We ran PBEsol on B-site Ga (Ga_B) in orthorhombic RuB₂ (6.25% Ga) and found that its density of electronic states g(E) within roughly 0.4 eV on either side of the Fermi level is 0.270 states/eV per atom.
When Ba₃Al₅ (space group P6₃/mmc, #194) is calculated with MS-B86bl, the density of electronic states g(E) within roughly 0.4 eV on either side of the Fermi level is 0.433 states/eV per atom.
We ran r2SCAN on NbWSiC₃ (space group Cm, #8) and found that its density of electronic states g(E) within roughly 0.4 eV on either side of the Fermi level is 0.382 states/eV per atom.
We ran HSE06 on Se substituting for P in CrPd5P (space group P4/mmm) (1 in 4) (remark: doubtful: the cells may be in different spin or electronic states, so their differences needn't come from the stated change) and found that its density of electronic states g(E) within roughly 0.4 eV on either side of the Fermi level is 0.264 states/eV per atom, its spin polarisation in the vicinity of the Fermi level is 30.61 %, its total magnetization of the cell is 15.04 Bohr magnetons and its highest spin moment of any atom is 3.622 Bohr magnetons.
We ran r²SCAN+rVV10 on a neutral Ni vacancy (V_Ni) (site 3 of 3) in Ni₃Cu (space group I4/mmm, #139) (32-atom cell) and found that its density of electronic states g(E) within roughly 0.4 eV on either side of the Fermi level is 1.082 states/eV per atom, its spin polarisation in the vicinity of the Fermi level is -68.14 %, its total magnetization of the cell is 14.07 Bohr magnetons and its highest spin moment of any atom is 0.716 Bohr magnetons.
We ran HSE06 on Ti substituting for Zr in MgSc2Zr (space group P4/mmm) (1 in 8) and found that its density of electronic states g(E) within roughly 0.4 eV on either side of the Fermi level is 0.746 states/eV per atom.
We ran SCAN+rVV10 on Cu2GaFeS4 (space group C2) and found that its density of electronic states g(E) within roughly 0.4 eV on either side of the Fermi level is 0.314 states/eV per atom, its spin polarisation in the vicinity of the Fermi level is -25.67 % and its highest spin moment of any atom is 3.614 Bohr magnetons.
We ran WC on Ta-site Cr (Cr_Ta) (6-fold site) in epsilon-TaN (space group P-62m, #189) (16.7% Cr) and found that its density of electronic states g(E) within roughly 0.4 eV on either side of the Fermi level is 0.340 states/eV per atom, its spin polarisation in the vicinity of the Fermi level is 50.35 %, its total magnetization of the cell is 1.089 Bohr magnetons and its highest spin moment of any atom is 1.179 Bohr magnetons.
We ran BEEF-vdW on Ge-site Sn (Sn_Ge) in Ti₂MoGe₂Si₄ (space group C222, #21) (1 in 8) and found that its density of electronic states g(E) within roughly 0.4 eV on either side of the Fermi level is 0.343 states/eV per atom.
We ran MS-PBEl on S-site Se (Se_S) in PtRh₂S₄ (space group I4₁/amd, #141) (1 in 16) and found that its density of electronic states g(E) within roughly 0.4 eV on either side of the Fermi level is 0.510 states/eV per atom.
When RuCo₄Ag₃ (space group P1, #1) is calculated with HSE06, the density of electronic states g(E) within roughly 0.4 eV on either side of the Fermi level is 0.360 states/eV per atom, the spin polarisation in the vicinity of the Fermi level is -15.84 % and the highest spin moment of any atom is 2.133 Bohr magnetons.
When LaAuSi (space group P63mc) is calculated with optB88-vdW, the density of electronic states g(E) within roughly 0.4 eV on either side of the Fermi level is 0.550 states/eV per atom.
We ran BEEF-vdW on LuAuAl (space group P31m, #157) and found that its density of electronic states g(E) within roughly 0.4 eV on either side of the Fermi level is 0.489 states/eV per atom.
We ran r2SCAN on Ti₃V₃C₅N (space group P4/mmm, #123) and found that its density of electronic states g(E) within roughly 0.4 eV on either side of the Fermi level is 0.448 states/eV per atom, its spin polarisation in the vicinity of the Fermi level is 13.72 % and its highest spin moment of any atom is 0.663 Bohr magnetons.
When Sr4MoAlO8 (space group Cmmm) is calculated with PBEsol, the density of electronic states g(E) within roughly 0.4 eV on either side of the Fermi level is 0.313 states/eV per atom and the spin polarisation in the vicinity of the Fermi level is 62.10 %.
When Sc4AsSe3 (space group I4/mmm) is calculated with HSE06, the density of electronic states g(E) within roughly 0.4 eV on either side of the Fermi level is 0.369 states/eV per atom.
We ran HSE06 on a neutral U vacancy (V_U) in UWB₄ (space group Cmmm, #65) (24-atom cell) and found that its density of electronic states g(E) within roughly 0.4 eV on either side of the Fermi level is 0.172 states/eV per atom, its spin polarisation in the vicinity of the Fermi level is 22.84 % and its highest spin moment of any atom is 1.635 Bohr magnetons.
When a neutral Mo vacancy in HfTiMoPd (space group P4mm) (32-atom cell) is calculated with MS-PBEl, the density of electronic states g(E) within roughly 0.4 eV on either side of the Fermi level is 0.752 states/eV per atom.
We ran TM on L12 Ni₃Fe (space group Pm-3m, #221) and found that its density of electronic states g(E) within roughly 0.4 eV on either side of the Fermi level is 0.761 states/eV per atom, its spin polarisation in the vicinity of the Fermi level is -62.86 % and its highest spin moment of any atom is 2.967 Bohr magnetons. In experiments on it, the ordered moment is 2.99 μB (Cu3Au type, for Fe, ordered state).
We ran BLYP on ordered Ta₀.₂₅Nb₀.₇₅As₀.₅P₀.₅ (space group Cm, #8) and found that its density of electronic states g(E) within roughly 0.4 eV on either side of the Fermi level is 0.279 states/eV per atom.
When O-site N (N_O) (site 3 of 4) in V₂TiMoO₈ (space group Cmm2, #35) (1 in 16) is calculated with PBEsol (remark: doubtful: the cell isn't fully relaxed), the density of electronic states g(E) within roughly 0.4 eV on either side of the Fermi level is 0.481 states/eV per atom, the spin polarisation in the vicinity of the Fermi level is 30.66 %, the total magnetization of the cell is 5.511 Bohr magnetons and the highest spin moment of any atom is 0.954 Bohr magnetons.
When B-site O (O_B) in IrB (space group P6₃/mmc, #194) (1 in 16) is calculated with r2SCAN, the density of electronic states g(E) within roughly 0.4 eV on either side of the Fermi level is 0.239 states/eV per atom.
When Hf substituting for Nb (15-fold site) in Nb5AlSn2 (space group C2/c) (1 in 20) is calculated with r2SCAN (remark: doubtful: the cells may differ in a second way, such as a distortion that only some of them made, so their differences needn't come from the stated change), the density of electronic states g(E) within roughly 0.4 eV on either side of the Fermi level is 0.585 states/eV per atom.
When Hf₄Zr₂S₃ (space group P-1, #2) is calculated with PBEsol, the density of electronic states g(E) within roughly 0.4 eV on either side of the Fermi level is 0.408 states/eV per atom, the G_VRH is 57.74 GPa, the isotropic Young's modulus in the Voigt–Reuss–Hill (VRH) scheme is 152.3 GPa, the maximum phonon frequency at Γ (simulation cell) is 374.0 1/cm, the mixing energy relative to Zr₂S and Hf₂S in the P-3m1 structure is 1.303 meV per atom and the isotropic Poisson ratio (VRH) is 0.319.
When Ca₅Ge₃ (space group I4/mcm, #140) is calculated with r²SCAN+SOC, the density of electronic states g(E) within roughly 0.4 eV on either side of the Fermi level is 0.465 states/eV per atom.
When Ta3MoSi2 (space group Fmm2) is calculated with r²SCAN+SOC, the density of electronic states g(E) within roughly 0.4 eV on either side of the Fermi level is 0.619 states/eV per atom.
We ran HSE06 on S-site P (P_S) in Sc₄NS (space group C2/m, #12) (1 in 6) and found that its density of electronic states g(E) within roughly 0.4 eV on either side of the Fermi level is 0.444 states/eV per atom.
When Al substituting for Si in Sr2AgGeSi2 (space group Fmmm) (1 in 8) is calculated with rSCAN, the density of electronic states g(E) within roughly 0.4 eV on either side of the Fermi level is 0.249 states/eV per atom.
We ran TM on a neutral Pt vacancy (V_Pt) (site 4 of 4) in ZrTi₂Pt₉ (space group P4/mmm, #123) (24-atom cell) (remark: doubtful: the average over energy may be far from the value at the Fermi level itself, and can even change the other way) and found that its density of electronic states g(E) within roughly 0.4 eV on either side of the Fermi level is 0.561 states/eV per atom.
We ran r2SCAN on neutral interstitial H (Hᵢ) in LaYFe₂CGe₂ (space group Cm, #8) (28-atom cell) and found that its density of electronic states g(E) within roughly 0.4 eV on either side of the Fermi level is 0.518 states/eV per atom.
We ran PBEsol on a neutral In vacancy (V_In) (site 1 of 2) in Pd₁₅AuIn₄ (space group P4/mmm, #123) (40-atom cell) and found that its density of electronic states g(E) within roughly 0.4 eV on either side of the Fermi level is 0.893 states/eV per atom.
We ran PBEsol on neutral antisite Mg on the In sublattice (Mg_In) in Mg₃La₃AuIn₂ (space group P31m, #157) (27-atom cell) and found that its density of electronic states g(E) within roughly 0.4 eV on either side of the Fermi level is 0.861 states/eV per atom.